Computed values

B4 ZnO, Mn-on-Zn substitution, charge +1, spin 2, about Cs symmetry, nucleus: Zn with 4 O at 1.95 to 2.02 Å, 3.26 Å from the atom with the most spin, mean of 2 alike by DD-PBE0 on HSE06 geometries (remark: the isotropic part lacks core polarization) → isotropic hyperfine coupling constant of ⁶⁷Zn 1.76 MHz, ⁶⁷Zn dipolar hyperfine coupling T (A∥ = a_iso + 2T) 0.20 MHz
InGaZnO4 in P2/m, Fe on Ga's site, Ga and Zn ordered in rows, charge 0, spin 5/2, about Cs symmetry, nucleus: Zn with 4 O at 1.97 to 2.00 Å, 3.32 Å from the atom with the most spin, mean of 2 alike by HSE06 hybrid DFT (remark: the isotropic part lacks core polarization) → isotropic hyperfine coupling constant of ⁶⁷Zn 1.06 MHz, ⁶⁷Zn dipolar hyperfine coupling T (A∥ = a_iso + 2T) 0.23 MHz